With r2SCAN meta-GGA, we obtain for the P-Ca pair (P_N–Ca_Ga) in gallium nitride (GaN) (charge +1, C1 symmetry, local vibrational mode: the 3rd highest of 3, in a phonon gap) a KE(defect P)/KE(mode) of 0.72, a fractional contribution to the mode kinetic energy from a Ga neighbour 2.25 Å away from the P of the defect of 0.10, a fractional contribution to the mode kinetic energy from a Ga neighbour 2.28 Å away from the P of the defect of 0.07, a mode kinetic energy fraction on N at 1.82 Å from the defect's P of 0.03 and an angle between the c axis and the displacement of the defect P atom of 31 deg.
With r2SCAN meta-GGA, we obtain for interstitial N next to interstitial N in 4H-SiC (space group P63mc) (4H polytype, charge 0, C1 symmetry, local vibrational mode: the 3rd highest of 5 found about its light atoms) a fractional contribution to the mode kinetic energy from a C neighbour 1.43 Å away from the N of the defect of 0.41, a fraction of the mode's kinetic energy on the defect N atom that is closer to its nearest C of 0.35, a fractional contribution to the mode kinetic energy from a C neighbour 1.46 Å away from the N of the defect of 0.07, a mode kinetic energy fraction on the defect N with the longer nearest-neighbor N–C distance of 0.06, a fractional contribution to the mode kinetic energy from a Si neighbour 1.65 Å away from the N of the defect of 0.04 and an inclination to the crystallographic c axis of the motion of whichever defect N is nearer to its closest C of 70 deg.
Calculations on the Mg-C pair (Mg_Zr–C_O) in monoclinic zirconia (charge +2, at a 3-fold site of O, C1 symmetry, local vibrational mode: the 3rd highest of 3) with r2SCAN meta-GGA (remark: may lie within the host's longitudinal optical band) yield a mode kinetic energy fraction on O at 1.34 Å from the defect's C of 0.42, a mode kinetic energy fraction on O at 1.30 Å from the defect's C of 0.35 and a KE(defect C)/KE(mode) of 0.20.
With r2SCAN meta-GGA, we obtain for the O-N pair (O_i–N_i) in silicon (Si) (charge -1, Cs symmetry, local vibrational mode: the 5th highest of 5, mostly of atoms other than the defect's O and N) a fractional contribution to the mode kinetic energy from a Si neighbour 1.64 Å away from the O of the defect of 0.42, a fractional contribution to the mode kinetic energy from a Si neighbour 1.74 Å away from the N of the defect of 0.23 and a fractional contribution to the mode kinetic energy from a Si neighbour 1.75 Å away from the N of the defect of 0.21.
Calculations on C on O's site next to Ti on Hf's site in monoclinic HfO2 (space group P21/c) (charge +4, at a 3-fold site of O, C1 symmetry, local vibrational mode: the 2nd highest of 3, mainly a stretch of O-C) with r2SCAN meta-GGA yield a KE(defect C)/KE(mode) of 0.68, a mode kinetic energy fraction on O at 1.34 Å from the defect's C of 0.27 and a mode kinetic energy fraction on O at 1.29 Å from the defect's C of 0.03.
Calculations on the C-Al pair (C_Si–Al_Si) in beta-silicon nitride (charge 0, C1 symmetry, local vibrational mode: the 3rd highest of 3, mostly of atoms other than the defect's C, in a phonon gap) with r2SCAN meta-GGA (remark: may lie within the host's longitudinal optical band) yield a mode kinetic energy fraction on N at 1.36 Å from the defect's C of 0.30, a mode kinetic energy fraction on N at 1.39 Å from the defect's C of 0.23, a mode kinetic energy fraction on N at 1.41 Å from the defect's C of 0.11, a fraction of the mode's kinetic energy on a nearby Si atom (larger contribution of 2 such atoms) of 0.07, a KE(defect C)/KE(mode) of 0.07 and a fraction of the mode's kinetic energy on a nearby Si atom (smaller contribution of 2 such atoms) of 0.06.
With r2SCAN meta-GGA, we obtain for N on O's site in HfZrO4 (space group Pc) (polar orthorhombic phase, Hf and Zr in alternate (001) planes, charge +3, at a 3-fold site of O, C1 symmetry, local vibrational mode: the highest of 2, mainly a stretch of O-N) (remark: the structure may be metastable in r2SCAN) a KE(defect N)/KE(mode) of 0.62, a mode kinetic energy fraction on O at 1.44 Å from the defect's N of 0.27 and a mode kinetic energy fraction on O at 1.46 Å from the defect's N of 0.09.
Calculations on the O-C pair (O_i–C_Si) in low quartz (silica) (charge 0, C1 symmetry, local vibrational mode: the 3rd highest of 5, mainly a stretch of O-O, in a phonon gap) with r2SCAN meta-GGA yield a KE(defect O)/KE(mode) of 0.46, a modal KE fraction (O neighbor, 1.45 Å from defect O) of 0.35, a KE(defect C)/KE(mode) of 0.09, a mode kinetic energy fraction on O at 1.39 Å from the defect's C of 0.04 and an angle between the c axis and the displacement of the defect O atom of 37 deg.